First-principles data

r²SCAN gives Zr5AgSn3 [P63/mcm] a ΔHf of -0.55 eV per atom. r²SCAN predicts that MnCo2Al3 [P4/mmm] has a ΔHf of -0.45 eV per atom. r²SCAN gives Ca4Zn3 [R-3m] a ΔHf of -0.16 eV per atom. r²SCAN predicts that ZrTi4Se8 [No. 166] has a ΔHf of -1.38 eV per atom. r2SCAN+rVV10 gives Os3H2C8O8S2 [No. 15] a ΔHf of -0.65 eV per atom. r²SCAN predicts that ordered ZnGa0.25Al1.75 [No. 164] has a ΔHf of 0.04 eV per atom. r²SCAN gives MgTiIrPt [No. 216] a ΔHf of -0.84 eV per atom. r²SCAN predicts that ordered Hf0.5Zr0.5AsSe [No. 44] has a ΔHf of -1.23 eV per atom. r2SCAN+rVV10 predicts that PbCe4S8 [No. 12] has a ΔHf of -1.85 eV per atom. r²SCAN gives YPtSb [Pnma] a ΔHf of -1.20 eV per atom. r²SCAN gives BaIr4In6 [No. 121] a ΔHf of -0.31 eV per atom. r²SCAN predicts that ordered Sr0.5Ca0.5YS2 [No. 10] has a ΔHf of -2.33 eV per atom. r²SCAN predicts that YAgSi [No. 11] has a ΔHf of -0.64 eV per atom. r²SCAN predicts that Ca2Au4InSi3 [No. 115] has a ΔHf of -0.50 eV per atom. r²SCAN predicts that Ti4CuZn3 [No. 123] has a ΔHf of -0.21 eV per atom. In experiments on Cu3SbSe4 (I-42m), the formation enthalpy is -178.6 kJ/mol (298 K, EMF). r²SCAN gives Cu3SbSe4 [No. 215] a ΔHf of -0.23 eV per atom.